Calculated properties

vdW-DF-cx gives HfPbN2 (P4/nmm) an electron band mass of 0.21 m0.

HSE06+D3(BJ) gives C26H26S2 (P-1) (at 1 gigapascals) (remark: doubtful) an electron band mass of 2.83 m0.

DFT-PBEsol gives Zn3HgS4 (P3m1) ((0001) plane strained biaxially by +2%) an electron band mass of 0.12 m0.

DFT (LDA) gives pyrite-type PtN2 (remark: doubtful) an electron band mass of 0.84 m0.

DFT (r2SCAN) gives CdZn3Mg4Se8 (C2) (uniaxial [001] strain of +4.5%, laterally clamped) an electron band mass of 0.17 m0.

PBEsol+D3(BJ) gives AgRbSiCl6 (P312) an electron band mass of 0.79 m0.

vdW-DF3-opt2 predicts that CdMg5S5Se (P3m1) has an electron band mass of 0.26 m0.

DFT-PBEsol gives ZnPb2S2Se (C2) (remark: doubtful: the gap is so narrow that the bands may be inverted) an electron band mass of 0.28 m0.

hybrid DFT (HSE06) gives PbSr3O4 (Pm-3m) an electron band mass of 0.33 m0.

DFT-PBEsol predicts that Mg6Cd2S5Te3 (P3m1) ((0001) plane strained biaxially by +0.5%) has an electron band mass of 0.22 m0.

DFT-PBEsol gives MnS (P4_2/mnm) (at 5 gigapascals) (remark: doubtful) an electron band mass of 1.25 m0.

WC predicts that β-Bi2O3 has an electron band mass of 0.44 m0.

DFT-PBEsol gives WAl3Sc3O12 (R3) (remark: doubtful) an electron band mass of 4.48 m0.

WC+SOC predicts that CdBaGeS4 (P2_1/m) has an electron band mass of 0.57 m0.

mBJ predicts that Zr2SrBaO6 (Amm2) (remark: doubtful: the result may have an error that comes from the set-up or the analysis) has an electron band mass of 0.63 m0.

r²SCAN+rVV10 predicts that Sc2Ca2O5 (P4/mmm) has an electron band mass of 0.77 m0.

LDA+U predicts that CrZn3O6 (R3) has an electron band mass of 0.55 m0.

hybrid DFT (HSE06) gives Cs3AsS4 (I-43m) an electron band mass of 0.56 m0.

DFT (r2SCAN) gives Ba3As2Bi (P-62m) an electron band mass of 0.31 m0.

rev-vdW-DF2 predicts that SbOBr (P4/nmm) has an electron band mass of 0.39 m0.

TASK gives MgCdZnSe3 (P63mc) (at 6 GPa) an electron band mass of 0.19 m0.

rVV10 gives CFN (Imm2) (at 2 gigapascals) an electron band mass of 0.79 m0.

hybrid DFT (HSE06) gives K3AsP2 (C2/c) (ε_[100] = +0.8%, uniaxial) an electron band mass of 2.11 m0.

rVV10 gives C5H13Cl3N2Cd (P21) (on the lattice of C5H13Cl3N2Zn) an electron band mass of 1.35 m0.